Computed values

RbLiCl2 [P4/nmm, No. 129] was studied in GGA-PBEsol, where its minimum optical phonon frequency ω_min at the Γ point (imaginary modes negative) equals 38.55 cm⁻¹, its mean high-frequency relative permittivity equals 2.622, its isotropically averaged refractive index n(λ → ∞) equals 1.619 and its extraordinary minus ordinary refractive index equals -0.019. Ga3Al2P2Bi3 [R3m] was studied in DFT-LDA, where its density of states within about 0.2 eV of the Fermi energy equals 0.110 states/eV per atom. MnNb2O6 [C2/m] was studied in AM05+U, where its maximum local spin moment equals 4.631 μ_B. Within SCAN, MoNi2Al [P4/mmm, No. 123] (+3% shear, axes [110] and [001]) is found to have a density of states within about 0.2 eV of the Fermi energy of 0.764 states/eV per atom and a mean Fermi speed of 3.693 10⁵ m/s.